DFT results

Ag$_3$La$_3$Si$_2$Ge (P$\bar{6}$2m, #189); HSE; calculated band gap 0.00 eV